First-principles data

PET-MAD-S 1.6 (machine-learned potential) gives Na5InS4 [P21/m] (+0.75% biaxial strain in the (010) plane) a mean atomic volume of 23 Å³/atom.